Computed values

[LDA] TaNbC2 in P-6m2: elastic stiffness c13 = 150.8 GPa, elastic stiffness c33 = 784.4 GPa, elastic stiffness c44 = 67.21 GPa
[PBEsol] WTe2, sheet, -1% biaxial strain in its plane: lowest q = 0 optical phonon frequency ν_opt (minus sign if imaginary) = 122.4 cm-1
[PBE] orthorhombic ordered Ta₀.₅Nb₀.₅Al₃ in #65: theoretical VBM–CBM gap = 0.00 eV
[PBEsol] orthorhombic Fe1 Mn1 Ni3 Pd3 in #38, +3% biaxial strain in the (001) plane: magnetic moment per atom = 1.20 μB/atom
[PBEsol+D3(BJ)] AlBNP in P-6m2 (remark: doubtful: the gap is so narrow that the bands may be crossed or inverted): theoretical smallest direct gap = 0.468 eV
[r2SCAN] hexagonal Li1 Rh1 in #187: volume = 13.1 Å³ per atom
[HSE06] rhombohedral Ga1 O3 Y1 in #167, on the lattice of YAlO3: theoretical VBM–CBM gap = 6.73 eV
[PBEsol] hexagonal Ru3 W1 in #194: volume = 13.9 Å³ per atom
[PW91] face-centered cubic Ag, at 6 GPa: density of states N(E) averaged over approximately EF ± 0.2 eV = 0.250 states/eV per atom, avg. Fermi velocity vF = 14.72 10⁵ m/s
[AM05] cubic pyrochlore Pb₂Ta₂O₇, at 12 GPa: mh* (harmonic average over directions) = 1.673 mₑ
[PBEsol] rhombohedral Co1 Ni2 Ru1 Si8 in #160, +0.75% shear strain between [1-100] and [0001]: mean nearest-neighbour distance = 2.311 Å, minimum distance from Ni to its nearest neighbors = 2.307 Å, first-shell Ni bond distance (max.) = 2.390 Å
[PBEsol+D3(BJ)-ATM] hexagonal ordered InGa₀.₅Al₀.₅O₃ in #187: volume = 11.1 Å³ per atom
[PET-OMat-S (machine-learned potential)] monoclinic Nb2 O8 Ti1 W1 in #6, -1% uniaxial strain along [001]: strain energy Es = 0.532 meV/atom, uniaxial stress (tension positive) = -1.378 GPa
[MACE-MPA-0 (machine-learned potential)] Nb2WVO8 in C2/m, +1.6% biaxial strain in the (100) plane (remark: not the ground state; doubtful: it relaxed to a cell whose proportions differ from the given one's by over 8%): volume = 12.2 Å³ per atom
[PBEsol] monoclinic C5 Pb1 Si5 Sn1 in #6: volume = 14.4 Å³ per atom
[PBEsol] orthorhombic ordered Sn₀.₅Si₀.₅O₂ in #65, -0.5% biaxial strain in the (001) plane (remark: without LO-TO splitting): top zone-centre optical mode = 838 cm-1
[SevenNet-0 (machine-learned potential)] α-Ti, -1.6% biaxial strain in the (0001) plane: lowest q = 0 optical phonon frequency ν_opt (minus sign if imaginary) = 55.38 cm-1
[GFN1-xTB (tight binding)] monoclinic ordered Sn₀.₂₅Ge₀.₁₂₅Si₀.₆₂₅ in #8: lowest q = 0 optical phonon frequency ν_opt (minus sign if imaginary) = 31.19 cm-1
[PBEsol] tetragonal Mo1 O5 V1 in #107, on the lattice of HfMoO5: mean nearest-neighbour distance = 1.906 Å, mean bond length between the V site and its 5 nearest neighbours = 1.918 Å
[r2SCAN] tetragonal ordered HfSn₀.₅Si₀.₅O₄ in #119, +4.5% biaxial strain in the (100) plane: strain energy Es = 50.55 meV/atom, mean biaxial stress (tension positive) = 14.22 GPa
[PBE] monoclinic In3 P2 Sb1 in #9: ρ = 4.966 g/cc, mean nearest-neighbour distance = 2.625 Å, cell length a = 7.560 Å, unit cell dimension b = 13.12 Å, cell length c = 7.541 Å, lattice parameter β (conventional cell) = 109.2 deg
[PBE] monoclinic Si6 Ta1 Ti1 V1 in #3, -3% biaxial strain in the (001) plane, other dimensions held: theoretical VBM–CBM gap = 0.00 eV
[PBE] monoclinic ordered Hf₀.₂₅Zr₀.₂₅Ti₀.₅O₂ in #12, +1% biaxial strain in the (100) plane, other dimensions held: theoretical smallest direct gap = 2.065 eV
[rev-vdW-DF2] hexagonal Cl2 Cr1 Sb2 W1 in #187: ρ = 6.832 g/cc, mean nearest-neighbour distance = 2.657 Å, cell length a = 3.317 Å, cell length c = 14.04 Å, mean bond length between the Cr site and its 6 nearest neighbours = 2.487 Å
[PET-OMAD-S (machine-learned potential)] MgIr2O4 in Fd-3m, +2% biaxial strain in the (001) plane: volume = 11.7 Å³ per atom
[r2SCAN] Os in P63/mmc (remark: doubtful): density of states N(E) averaged over approximately EF ± 0.2 eV = 0.561 states/eV per atom
[PBEsol] rock salt YAs in #225: ρ = 5.722 g/cc, mean nearest-neighbour distance = 2.875 Å, cell length a = 5.751 Å, mean bond length between the As site and its 6 nearest neighbours = 2.875 Å; vs measured: density 5.59 g/cm³ (298 K), a = 5.796 Å (NaCl structure)
[r2SCAN] orthorhombic ordered Zr₀.₅Ti₀.₅O₂ in #47, -1% uniaxial strain along [001]: mh* (harmonic average over directions) = 2.125 mₑ, strain energy Es = 1.573 meV/atom, uniaxial stress (tension positive) = -3.984 GPa
[SevenNet-0 (machine-learned potential)] trigonal Au1 Sb1 Te2 in #156 (remark: without LO-TO splitting): top zone-centre optical mode = 124 cm-1
[LDA] GeSc2Se2Te2 in Imm2: enthalpy of formation = -0.99 eV/atom
[rev-vdW-DF2] tetragonal Cd1 Mo1 O6 Te1 in #113, -3% biaxial strain in the (001) plane: average electron effective mass = 1.36 mₑ
[PBEsol] tetragonal Ge1 Mo1 Si1 in #107, +4.5% uniaxial strain along [110]: theoretical VBM–CBM gap = 0.00 eV